According to Ziman's formula (on r²SCAN's electron-phonon coupling, with PBEsol's spin-orbit correction), La2SnTe [P4/mmm] (spin-orbit: if heavy) has a temperature coefficient of the phonon-limited resistivity at 300 K (r2SCAN, with any spin-orbit correction) of 0.348 % per K.

At the Ziman's formula (on r²SCAN's electron-phonon coupling, with PBEsol's spin-orbit correction) level, Au2Hf [No. 180] (spin-orbit: if heavy) shows a temperature coefficient of the phonon-limited resistivity at 300 K (r2SCAN, with any spin-orbit correction) of 0.345 % per K.

At the Ziman's formula (on r²SCAN's electron-phonon coupling, with PBEsol's spin-orbit correction) level, AuCu6Pt [No. 225] (spin-orbit: if heavy) shows a temperature coefficient of the phonon-limited resistivity at 300 K (r2SCAN, with any spin-orbit correction) of 0.358 % per K.

According to Ziman's formula (on r²SCAN's electron-phonon coupling, with PBEsol's spin-orbit correction), GaZn2Pt3 [No. 123] (spin-orbit: if heavy) has a temperature coefficient of the phonon-limited resistivity at 300 K (r2SCAN, with any spin-orbit correction) of 0.346 % per K.

According to Ziman's formula (on r²SCAN's electron-phonon coupling, with PBEsol's spin-orbit correction), Sc5As4Te [No. 71] has a temperature coefficient of the phonon-limited resistivity at 300 K (r2SCAN, with any spin-orbit correction) of 0.381 % per K.

According to Ziman's formula (on r²SCAN's electron-phonon coupling, with PBEsol's spin-orbit correction), OsTlOBr4 [No. 12] has a temperature coefficient of the phonon-limited resistivity at 300 K (r2SCAN, with any spin-orbit correction) of 0.403 % per K.

According to Ziman's formula (on r²SCAN's electron-phonon coupling, with PBEsol's spin-orbit correction), TaWMo2 [Fm-3m] (spin-orbit: if heavy) has a temperature coefficient of the phonon-limited resistivity at 300 K (r2SCAN, with any spin-orbit correction) of 0.379 % per K.

According to Ziman's formula (on r²SCAN's electron-phonon coupling, with PBEsol's spin-orbit correction), LuLaTe2 [No. 166] (spin-orbit: if heavy) has a temperature coefficient of the phonon-limited resistivity at 300 K (r2SCAN, with any spin-orbit correction) of 0.339 % per K.

At the Ziman's formula (on r²SCAN's electron-phonon coupling, with PBEsol's spin-orbit correction) level, LaSiSb [No. 63] (spin-orbit: if heavy) shows a temperature coefficient of the phonon-limited resistivity at 300 K (r2SCAN, with any spin-orbit correction) of 0.359 % per K.

According to Ziman's formula (on r²SCAN's electron-phonon coupling, with PBEsol's spin-orbit correction), D019 Ir3W [No. 194] (spin-orbit: if heavy) has a temperature coefficient of the phonon-limited resistivity at 300 K (r2SCAN, with any spin-orbit correction) of 0.363 % per K.